An O atom (of a hydroxyl; neighbours Ga at 2.05 Å (which has 4 O), In at 2.30 Å (6 O), In at 2.39 Å (5 O); H at 0.987 Å; 0.99 Å from the defect) at an O vacancy holding two H (charge +2; as one H on metal and a hydroxyl; the missing O was bonded to 2 In, 1 Ga and 1 Zn; nearest metals Ga at 1.7 Å, Zn at 2.0 Å, In at 2.6 Å, In at 2.9 Å and Ga at 3.1 Å) in a-InGaZnO$_4$ at a low density of 5.53 g/cm³ was studied in DFT-r2SCAN (remark: such values missed their lab check; a learned potential made the glass), where its ¹⁷O NMR quadrupolar coupling parameter C_Q equals -5.45 MHz and its η$_Q$ equals 0.30.

The reaction O-H* + SiMe3(NMe2) → O-SiMe3* + HNMe2 (SiMe3(NMe2) = (dimethylamino)trimethylsilane) on a-MoO$_3$ with 4.1 OH/nm² (Mo native oxide model) (1.46 nm² supercell, gas pressure 10 Pa) was studied in transition-state theory on HSE06-D3(BJ)//r2SCAN+rVV10 (remark: r2SCAN+rVV10 missed its lab check on sticking probabilities; a lower, reacted state exists; an electron probably moves on adsorption; from a constrained structure, not a true saddle; one patch of a glass that a learned potential made; the adsorbed molecule is an ion; with estimated vibrations), where its Arrhenius activation energy of the reaction from the adsorbed state at 250 °C equals 0.37 eV and its decadic logarithm of the rate coefficient in s⁻¹ for reaction out of the adsorbed state at 250 °C equals 7.1.

adsorbed ZnI$_2$ on Mo(110) was studied in detailed balance with unit sticking on rev-vdW-DF2 (remark: this method missed its lab check on binding energies; a bond is so stretched that an adsorbate may be little more than its pieces; some starts fell apart, so it may be short-lived), where its log10 of the thermal desorption rate constant k$_{des}$ in s⁻¹ at 200 °C equals -23.2, its log10 of the thermal desorption rate constant k$_{des}$ in s⁻¹ at 300 °C equals -16.4 and its log10 of the thermal desorption rate constant k$_{des}$ in s⁻¹ at 400 °C equals -11.6.

lithium metaniobate (LiNbO$_3$) (#161) (LiNbO$_3$-type phase, stretched in the [10-11] direction under uniaxial stress conditions) was studied in DFT-r2SCAN, where its lowest normal-mode frequency of a small supercell at tensile strain ε = 8.1% (centre-of-mass translations omitted, negative for an unstable mode) equals 2.72 THz and its lowest normal-mode frequency of a small supercell at tensile strain ε = 8.8% (centre-of-mass translations omitted, negative for an unstable mode) equals 2.55 THz.

Within DFT-HSE06, Li on Ga's site in β-Ga2O3 (C2/m) (on the 4i site with 4 O neighbours at a mean 1.85 Å) (remark: a lower state may be missing) is found to have a zero-phonon line (ZPL) for electron capture at q = -1 of 2.48 eV, a Franck–Condon shift for electron capture at charge -1 of 1.42 eV, a mean phonon energy E$_{ph}$ for capture of an electron by the -1 charge state of 57 meV, a lower limit of the Huang-Rhys parameter for electron capture at q = -1 of 24.9, a classical CC-diagram barrier to nonradiative electron trapping by a defect of charge -1 of 0.20 eV and an emission peak energy for radiative electron capture in charge state -1 of 1.05 eV.

Within rev-vdW-DF2, the reaction TaBr5* + AlCl2* → TaBr4* + AlBrCl2* on Al-terminated Al3Ta(110) (remark: further bonds break past the saddle) is found to have a Ta-Br bond length in the transition state (breaking bond) of 3.09 angstrom, a bromine-aluminum distance in the activated complex (bond being formed) of 3.09 angstrom, a ν‡ (magnitude of the imaginary frequency, fixed slab) of 58 cm^-1, a net atomic Bader charges summed over the adsorbate in the transition state of -2.71 e and a ZPE correction to the forward barrier of -0.01 eV.

gaseous MoO(OMe)⁻ (triplet, anion of: methoxooxomolybdenum) was studied in ωB97M-V//ωB97X-D3(BJ) (remark: the singlet is spin-contaminated, so the true gap is probably about twice this), where its singlet–triplet splitting ΔE$_{ST}$ (singlet minus triplet, no ZPE) equals 0.39 eV.

Within TASK, a C dangling bond (backed by three C, a C on a Si site of the top layer) with N in place of the C near the interface of SiO2 on the polar faces of 4H-SiC (model 4) (interface 1 (SiO$_2$ on the silicon face, (0001), of 4H-SiC), 1.1 Å into the 4H-SiC) (remark: one site in one model; shallow levels aren't counted) is found to have a thermodynamically stable charge state with E$_F$ at the 4H-SiC valence band maximum of 1 e and an equilibrium charge state at E$_F$ = E$_C$ in 4H-SiC of -1 e.